* solid Hf(C9H16NO2)2(NEt2)2 (C9H16NO2 has SMILES COCCCN=C(C)C=C(C)[O-]), molecular crystal, space group C2/c, 2 formula units per primitive cell, hypothetical packing copied from the Zr analogue: rev-vdW-DF2 mean Hf-O bond length 2.066 Å, mean Hf-N bond length 2.217 Å, nearest H–H distance between neighbouring molecules 2.17 Å, shortest non-bonded C...H distance between molecules 2.76 Å, shortest non-bonded O...H distance between molecules 2.67 Å